Simulation summary

Task: estimate the rev-vdW-DF2//r2SCAN+rVV10 result for the reaction [C12H28NSi]* + MoO2Cl2 → Cl* + [C12H28NSi]MoO2Cl* at a full inhibitor layer of (dimethylamino)dimethyl(octyl)silane (bound by SiMe2(nOct)(NMe2) → SiC12H28N* + ½ H2; 2.6 per nm²) on clean Mo(110) surface (1.54 nm² supercell) (remark: not checked against measurements).
Answer: reaction energy (from the separated reactants to the adsorbed products) -0.42 eV

Task: estimate the r2SCAN+rVV10 result for the reaction Ru(tmm)(CO)3 → Ru(tmm)(CO)2* + CO (Ru(tmm)(CO)3 = tricarbonyl(trimethylenemethane)ruthenium) at a full inhibitor layer of butylphosphonic acid (bound by BuPO3H2 + OH* → PC4H10O3* + H2O; 4.7 per nm²), less one molecule per cell, on amorphous Ta2O5 with 4.7 OH per nm² (1.27 nm² cell) (remark: not checked against measurements; a surface atom is drawn up, over an unknown barrier; one patch of a glass that a learned potential made; the reference layer relaxed to a lower form; the slab has a lower form).
Answer: reaction energy (from the separated reactants to the separated products) 2.51 eV

Task: estimate the HSE06-D3(BJ)//r2SCAN+rVV10 with a CCSD(T) cluster correction result for the reaction Si-H* + MoCl5 → Si-MoCl4* + HCl on Si0.5Ge0.5(100)-(2×1), with one H on each dimer atom (1.22 nm² cell) (remark: not checked against measurements; one random arrangement of the alloy).
Answer: reaction energy (from the separated reactants to the adsorbed products) -1.09 eV

Task: estimate the r2SCAN+rVV10 result for the reaction Ru(acac)3 → C15H20O6Ru* + H* (by C-H scission; Ru(acac)3 = tris(acetylacetonato)ruthenium) at a full inhibitor layer of bis(dimethylamino)dimethylsilane (bound by SiMe2(NMe2)2 → SiC6H17N2* + ½ H2; 1.9 per nm²), less one molecule per cell, on clean Ru(0001) surface (1.57 nm² supercell) (remark: not checked against measurements).
Answer: reaction energy (from the separated reactants to the adsorbed products) -2.43 eV